Calculated properties

r2SCAN meta-GGA predicts that orthorhombic CaY5Mg6 (Immm) has a calculated band gap of 0.0 eV.
r2SCAN meta-GGA gives Sc2Mg2Fe (I4/mmm) a calculated band gap of 0.0 eV.
HSE06 hybrid DFT gives trigonal Zn2AlSb(OH)12 (P-3) a calculated band gap of 4.8 eV.
r2SCAN meta-GGA gives cubic Fr2NaCuF6 (Fm-3m) a calculated band gap of 2.1 eV.
HSE06 hybrid DFT predicts that orthorhombic Gd3BiO4Cl4 (Amm2) has a calculated band gap of 5.2 eV.
HSE06 hybrid DFT gives triclinic C6H12O6 (P-1) a calculated band gap of 7.1 eV.
r2SCAN meta-GGA predicts that Co2AlGe (P4/mmm) has a calculated band gap of 0.0 eV.
HSE06 hybrid DFT predicts that triclinic V4Mo2O13 (P1) has a calculated band gap of 1.3 eV.